Simulation summary

| Formula | Symmetry | System | Functional | Remark | Result |
|---|---|---|---|---|---|
| Br4Cd3Cl2 | P-1 | -3.6% biaxial strain in the (100) plane, other dimensions held | LDA | - | electron band mass 0.24 m_e |
| W2S3Te | Imm2 | -0.5% uniaxial strain along [100] | PBE+D3(BJ) | - | direction-averaged hole mass mh (harmonic mean) 1.306 m_e; energy difference ΔE with respect to the unstrained lattice 0.342 meV per atom; uniaxial stress (tension positive) -1.053 GPa |
| Mo2ReS5Se | - | two-dimensional crystal, -1% uniaxial strain along a shortest lattice vector | PBEsol | - | in-plane transverse strain 0.182 % |
| ordered Hf0.5Ti0.5Si0.5Ge0.5 | Pm | - | PBEsol | - | heat of formation -0.8 eV per atom |
| Al2C4Nb3Ti3 | P-3m1 | - | r2SCAN | - | N(E) within ~0.4 eV of EF 0.301 states/eV per atom |
| BiMnS3 | C2/m | - | r2SCAN+rVV10 | - | highest spin moment of any atom 3.039 μB |
| Pb2SSe | R-3m | +3% biaxial strain in the (0001) plane | PBE | - | mean atomic volume 29 A^3/atom |
| Zr3Fe4Sb2 | P-62m | at 4.5 GPa | PBEsol | - | dilatation ΔV/V -2.668 % |
| SrCaHfNbO6 | F-43m | - | r2SCAN | - | density 6.178 g/cm^3; mean distance to the closest neighbouring atom 2.181 angstrom; a-axis length 8.104 angstrom; average of the 6 shortest interatomic distances from the Nb site 2.005 angstrom |
| ordered Mg0.5Zn0.5HfO3 | R3 | - | r2SCAN | - | heat of formation -3.1 eV per atom |
| B5N2Sb3 | Imm2 | - | PET-MAD-S 1.6 (machine-learned potential) | without LO-TO splitting | highest phonon wavenumber at q = 0 (without LO–TO splitting) 914 cm-1 |
| Hf2MoN4Zr | P2/m | - | PBEsol | - | average of the 6 shortest interatomic distances from the Mo site 2.263 angstrom |